First-principles data

When Sc2CdO4 in I-4, No. 82 (under an applied pressure of 4 GPa) is calculated with PBEsol (remark: doubtful), the hole mass (harmonic mean over directions) is 3.150 m_e.